First-principles data

According to PBEsol, Si: the Si(001) surface with 1 P and 1 H added, structure bae471 has an energy from the start of -0.21 eV.

According to PBEsol, HfO2: monoclinic HfO2 with 1 Ag, 1 F and 1 H added, in charge state +2, structure a82b56 has an energy from the start of -1.46 eV.

According to PBEsol, SiO2: α-quartz with 2 N, 1 P and 1 H added, and 1 O and 1 Si removed, in charge state +1, structure 91e1f6 has an energy from the start of -2.62 eV.

At the PBEsol level, Cu: the Cu(100) surface with 2 Cu and 1 Si added, structure a361af shows an energy from the start of -0.73 eV.